{"compound": "NiAuSn8Sb10", "space_group": "Cmmm", "method": "r2SCAN+rVV10", "remark": "doubtful: it includes the strain energy of another functional's geometry", "energy of mixing from AuSn4Sb5 and NiSn4Sb5 in the I4/mmm structure [meV/atom]": 2.539}